Q: What does r²SCAN+rVV10 give for KAuF$_2$ (I4/mcm)?
A: The net magnetic moment μ is 0.0 μB per atom.